LAK on r2SCAN geometries run on amorphous oxide of Ga and Zn in the atomic ratio 1:1, O atom (bonded to 1 Ga and 2 Zn at 1.80 to 1.95 Å) (the highest in coupling of 3 such), pristine structure from quench run 6 (remark: such values missed their lab check; a learned potential made the glass) finished: C_Q(¹⁷O) = 4.53 MHz
LAK on r2SCAN geometries run on amorphous In-Ga oxide (In:Ga = 2:1), O atom (bonded to 1 In and 2 Ga; 2.93 Å from the defect) at interstitial H (charge -1; as a hydroxyl; nearest metals In at 2.4 Å, In at 2.5 Å, In at 2.5 Å, In at 2.6 Å and Ga at 3.0 Å) (remark: such values missed their lab check; a learned potential made the glass; metals trap two of the electrons, and in HSE06 such forms are almost never as stable as charge +1; includes a lasting rearrangement of the glass; the sign means little, as η is near 1) finished: C_Q(¹⁷O) = -3.58 MHz
HSE06 on r2SCAN geometries run on amorphous oxide of In and Zn in the atomic ratio 1:2, O atom (bonded to 1 In and 3 Zn; 2.66 Å from the defect) at an O vacancy holding one H (charge +1; as H on metal; the missing O was bonded to 1 In and 3 Zn; nearest metals Zn at 1.7 Å, In at 1.9 Å, Zn at 2.2 Å, Zn at 2.7 Å and In at 3.3 Å) (remark: such values missed their lab check; a learned potential made the glass) finished: C_Q(¹⁷O) = -3.35 MHz
LAK on r2SCAN geometries run on a-In–Ga–Zn–O with cation ratio In:Ga:Zn = 2:3:1, O atom (bonded to 1 Ga and 2 Zn at 1.77 to 1.88 Å), pristine structure from quench run 7 (remark: such values missed their lab check; a learned potential made the glass) finished: C_Q(¹⁷O) = 3.83 MHz
LAK on r2SCAN geometries run on amorphous oxide of Ga and Zn in the atomic ratio 2:1, O atom (bonded to 3 Ga; 3.80 Å from the defect) at interstitial H (charge -1; as a hydroxyl; nearest metals Zn at 2.3 Å, Ga at 2.4 Å, Zn at 2.9 Å, Ga at 2.9 Å and Ga at 3.1 Å) (remark: such values missed their lab check; a learned potential made the glass; metals trap two of the electrons; includes a lasting rearrangement of the glass) finished: C_Q(¹⁷O) = 5.60 MHz
r²SCAN run on a-In–Ga–Zn–O with cation ratio In:Ga:Zn = 1:4:1, O atom (bonded to 1 In, 1 Ga and 1 Zn; 3.20 Å from the defect) at an O vacancy (charge +2; the missing O was bonded to 2 Ga and 1 Zn; nearest metals Zn at 2.0 Å, Ga at 2.3 Å, Ga at 2.6 Å, In at 3.0 Å and Ga at 3.7 Å) (remark: such values missed their lab check; a learned potential made the glass; includes a lasting rearrangement of the glass) finished: C_Q(¹⁷O) = 5.59 MHz, EFG asymmetry parameter η = 0.75
r2SCAN with semicore states run on amorphous oxide of In and Zn in the atomic ratio 2:1, O atom (bonded to 3 In and 1 Zn at 1.91 to 2.37 Å), pristine structure from quench run 8 (remark: such values missed their lab check; a learned potential made the glass) finished: C_Q(¹⁷O) = 2.80 MHz
HSE06 on r2SCAN geometries run on amorphous In-Zn oxide (In:Zn = 1:3), O atom (bonded to 2 In and 2 Zn; 2.65 Å from the defect) at an O vacancy (charge +2; the missing O was bonded to 3 In and 1 Zn; nearest metals In at 2.0 Å, Zn at 2.3 Å, In at 2.4 Å, In at 2.7 Å and In at 3.5 Å) (remark: such values missed their lab check; a learned potential made the glass; includes a lasting rearrangement of the glass; the sign means little, as η is near 1) finished: C_Q(¹⁷O) = 3.05 MHz
HSE06 on r2SCAN geometries run on amorphous Ga-Zn oxide (Ga:Zn = 5:1), O atom (bonded to 1 Ga and 3 Zn; 3.82 Å from the defect) at an O vacancy (charge 0; the missing O was bonded to 1 Ga and 2 Zn; nearest metals Ga at 1.5 Å, Zn at 1.6 Å, Zn at 2.5 Å, Ga at 3.2 Å and Ga at 3.5 Å) (remark: such values missed their lab check; a learned potential made the glass) finished: C_Q(¹⁷O) = 2.67 MHz
r²SCAN run on amorphous In-Ga oxide (In:Ga = 1:5), O atom (bonded to 3 Ga; 3.31 Å from the defect) at interstitial H (charge +1; as a hydroxyl; nearest metals Ga at 2.5 Å, Ga at 2.6 Å, In at 2.7 Å, Ga at 3.2 Å and Ga at 3.4 Å) (remark: such values missed their lab check; a learned potential made the glass; includes a lasting rearrangement of the glass) finished: C_Q(¹⁷O) = 6.58 MHz, EFG asymmetry parameter η = 0.27
LAK on r2SCAN geometries run on low-density amorphous InGaZnO4 (4.75 g/cm³), O atom (bonded to 2 Ga and 1 Zn; 3.61 Å from the defect) at an O vacancy with one H 4.3 Å away (charge +1; as H on metal; the missing O was bonded to 2 In and 1 Ga; the metals nearest to the vacant site are Ga at 1.9 Å, In at 2.4 Å, In at 2.9 Å, Zn at 3.3 Å and Zn at 4.0 Å) (remark: such values missed their lab check; a learned potential made the glass) finished: C_Q(¹⁷O) = 5.08 MHz
r²SCAN run on amorphous Ga2O3 (a-Ga2O3), O atom (bonded to 3 Ga; 2.89 Å from the defect) (the higher in coupling of 2 such) at interstitial H (charge -1; as a hydroxyl; nearest metals Ga at 2.5 Å, Ga at 2.6 Å, Ga at 2.9 Å, Ga at 3.2 Å and Ga at 3.2 Å) (remark: such values missed their lab check; a learned potential made the glass; it may ionize in a larger cell; metals trap two of the electrons) finished: C_Q(¹⁷O) = 5.93 MHz, EFG asymmetry parameter η = 0.24
r²SCAN run on amorphous oxide of In and Ga in the atomic ratio 1:2, O atom (bonded to 2 In and 1 Ga; 2.11 Å from the defect) at an O vacancy (charge +2; the missing O was bonded to 1 In and 2 Ga; nearest metals In at 2.1 Å, Ga at 2.2 Å, Ga at 2.4 Å, Ga at 3.0 Å and Ga at 3.7 Å) (remark: such values missed their lab check; a learned potential made the glass; includes a lasting rearrangement of the glass) finished: C_Q(¹⁷O) = 5.54 MHz, EFG asymmetry parameter η = 0.47
LAK on r2SCAN geometries run on amorphous oxide of Ga and Zn in the atomic ratio 1:5, O atom (bonded to 4 Zn; 3.15 Å from the defect) at interstitial H (charge +1; as a hydroxyl; nearest metals Zn at 2.6 Å, Zn at 2.6 Å, Zn at 2.7 Å, Zn at 3.1 Å and Ga at 3.4 Å) (remark: such values missed their lab check; a learned potential made the glass; includes a lasting rearrangement of the glass; the sign means little, as η is near 1) finished: C_Q(¹⁷O) = 1.69 MHz
LAK on r2SCAN geometries run on amorphous In2O3, O atom (bonded to 4 In; 3.00 Å from the defect) at interstitial H (charge -1; as a hydroxyl; nearest metals In at 2.5 Å, In at 2.6 Å, In at 2.8 Å, In at 2.9 Å and In at 3.3 Å) (remark: such values missed their lab check; a learned potential made the glass; it may ionize in a larger cell; metals trap two of the electrons, and in HSE06 such forms are almost never as stable as charge +1) finished: C_Q(¹⁷O) = -2.17 MHz